Computed values

nitrogen dangling bond with three Ga neighbours plus an added F atom, near the interface of SiO2 grown on the polar faces of Al0.25Ga0.75N, 1.1 Å from the SiO2/N-face Al0.25Ga0.75N(000-1) interface (interface 2), on the Al0.25Ga0.75N side / HISS (remark: one site in one model; a lower structure may be missing; the passivant doesn't stay bonded at the defect; the defect moves or rebonds away from this site; a nearby site is lower; a lower state of another sort isn't counted; the same calculation in HSE06 missed its lab check) / transition level above valence band of Al0.25Ga0.75N (0/-1): 1.61 eV
interstitial H near the interface of Al2O3 on Al0.25Ga0.75N(0001), 4.6 Å into the amorphous Al2O3 from interface 2, the N face, (000-1), of Al0.25Ga0.75N against Al2O3, bonded to 1 O at charge +1, bonded to 1 Al at charge -1 / hybrid DFT (HSE06) (remark: one site in one model; a metastable level; this method missed its lab check) / transition level above valence band of Al0.25Ga0.75N (0/-1): 1.44 eV / transition level below conduction band of Al0.25Ga0.75N (0/-1): 2.27 eV / transition level above valence band of amorphous Al2O3 (0/-1): 2.11 eV / transition level below conduction band of amorphous Al2O3 (0/-1): 3.33 eV
Si dangling bond with three N back-bonds plus an added O atom near the interface between Si3N4 and the polar faces of Al0.25Ga0.75N, a-Si3N4/Al0.25Ga0.75N(000-1) N-face, interface 2, 1.0 Å into the a-Si3N4 / HISS (remark: one site in one model; a metastable level in HSE06; a lower structure may be missing; the passivant also bonds to other atoms; its rebonding leaves an atom further out short of a bond; the same calculation in HSE06 missed its lab check) / transition level above valence band of Al0.25Ga0.75N (+1/0): 3.51 eV